Calculated properties

crystal & symmetry & case & functional & remark & result \\
\hline
bare non-crystalline Al$_2$O$_3$ & - & surface Al atom (bonded to 3 O, and to Cl of the adsorbate; 0.2 Å below the adsorbate-free surface's top heavy atom) beside intact adsorbed AlMe2Cl, adsorption density 0.90 nm⁻² & r2SCAN ΔSCF on r2SCAN+rVV10 geometries & its lab check passed, but had no case like this; one small patch, and a learned potential made the glass; its calibration, in a metal, may not carry over; at best metastable, as a reacted form is lower & E$_B$(Al 2p3/2) (adsorbate-free surface E$_{vac}$ = 0, calibrated to one experimental line) 80.04 eV \\
β-silicon carbide & - & interstitial Cu diffusion, path: the lowest for long-range travel, charge +1 & HSE06 & not checked against measurements & diffusion barrier 1.70 eV; activation volume for migration (positive when the barrier increases with pressure) 1.9 Å³; biaxial strain sensitivity of the activation energy for migration, (001) plane, tension positive -36 meV/%; smallest signed change in migration barrier per unit tensile strain over all orientations, uniaxial stress along [110] -55 meV/%; highest change in migration barrier per unit tensile strain over all orientations, uniaxial stress along [110] 17 meV/% \\
IrCl(PF₃)⁻ + PF₃ channel of dissociative attachment to IrCl(PF₃)₂ in the gas phase & - & - & ωB97M-V//ωB97X-D3(BJ) & not checked against measurements; far from the other functionals; includes a large, rough spin-orbit shift & thermodynamic energy threshold E$_{thr}$ at 0 K -1.00 eV \\
rutile TiO$_2$ with 2 Ti replaced by Sc and 1 oxygen vacancy in a supercell of 8 formula units & - & lowest-energy config. found, (101) film strained to match SnO$_2$, s.g. P1, ideal rutile axes, monodomain, 0 K, const. strain & LDA & the same calculation in r2SCAN+rVV10 missed its lab check; undoped rutile TiO2 comes out much too soft & ⟨ε$_s$⟩ 51.2; static dielectric constant ε$_s$ normal to the film plane 38.1; a-axis static dielectric constant 55.6; ε$_b$(0) 55.9; static dielectric tensor component ε$_{cc}$ 42.0 \\
an adatom of Sn on free-standing monolayer SnSe (puckered) & - & - & r2SCAN+rVV10 & not checked against measurements & binding energy of the free neutral atom to the sheet (positive if bound) 1.87 eV \\
Pca2₁ HfO$_2$ with 6.25% Si on the cation sites & - & (001) thin film, in-plane biaxial strain +1%, one Hf$_{30}$Si$_2$O$_{64}$ quasirandom supercell, homogeneous ferroelectric switching along the polar/spacer layer-exchange path & r2SCAN+rVV10 & not checked against measurements; the polar phase is strongly distorted; the path passes a structure below both polar states & polarization switching barrier 10.3 meV per formula unit \\
amorphous In-Ga-Zn-O (In:Ga:Zn = 1:3:2) & - & O atom (bonded to 1 Ga and 2 Zn; 3.14 Å from the defect) at an O vacancy (charge +2; the missing O was bonded to 1 In, 1 Ga and 1 Zn; nearest metals Zn at 2.4 Å, In at 2.5 Å, Ga at 2.8 Å, Zn at 3.1 Å and Zn at 3.3 Å) & LAK on r2SCAN geometries & such values missed their lab check; a learned potential made the glass; the sign means little, as η is near 1 & ¹⁷O NMR quadrupolar coupling parameter C_Q -4.01 MHz \\
As in place of one Ni atom 0.2 Å below the Al/Ni-terminated NiAl(110) surface & - & As relaxes off the site & RPBE on rescaled rev-vdW-DF2 geometries & the same calculation in rev-vdW-DF2 missed its lab check on pure metals & ΔE for host + AsH$_3$(g) → host with As replacing one Ni + 3/2 H$_2$(g) + Ni(s, ferromagnetic) -0.13 eV; segregation energy relative to the equivalent site 4.2 Å below the surface (negative if this site is favored) -2.38 eV \\
HfZrO4 & Pc & Al on Hf's site next to a vacancy of O, polar orthorhombic phase, Hf and Zr in alternate (001) planes, charge +1, on the O site with 2 Hf at 2.04 to 2.13 Å and 1 Zr at 2.17 Å, atom: Zr with 6 O at 2.01 to 2.18 Å, 2.4 Å from the defect & r²SCAN & - & ground-state Bader charge of Zr 2.63 e; defect-induced change in the Bader charge on zirconium -0.04 e \\
(0001) surface of β-Si$_3$N$_4$ with NH$_2$ and NH coverages of 6.0 and 6.0 nm⁻² & - & C atom (in C5H7O2, which has no bond to the surface; bonded to 3 H and C; one of 2 alike) of reacted acetylacetone (enol) (split into C5H7O2 (with no bond to the surface) and H (on N)), adsorption density 0.67 nm⁻² & r2SCAN+rVV10 & other products may be lower & length of the C–H bond 1.09 Å; d(C–C) 1.52 Å; height z (z = 0 at the top heavy atom of the adsorbate-free surface) 3.7 Å \\
isolated K⁰–Pt⁰ atom pair & - & lowest-energy state found, zero impact parameter, as a function of c.m. collision energy & scalar-relativistic PBE0 & not checked against measurements & apsis of the collision at 300 eV 0.851 Å; apsis of the collision at 1000 eV 0.621 Å; apsis of the collision at 3000 eV 0.4388 Å \\
amorphous SiO$_2$ with a surface OH concentration of 4.1 per nm² & - & reaction O-Si(nPr)(OMe)2* + H2O → O-Si(nPr)(OH)(OMe)* + MeOH (co-reactant's ligand exchange; following O-H* + Si(nPr)(OMe)3 → O-Si(nPr)(OMe)2* + MeOH; the grafted Si is bonded to one O of the surface), surface cell area 1.45 nm² & r2SCAN+rVV10 & this method missed its lab check on barriers; one patch of a glass that a learned potential made & activation barrier relative to the adsorbed state 0.98 eV; E$_{TS}$ relative to separated reactants 0.57 eV; reverse reaction barrier relative to the adsorbed product state 0.78 eV; overall kinetic barrier for reaction and desorption (largest cumulative climb between any state and a later one) 0.98 eV \\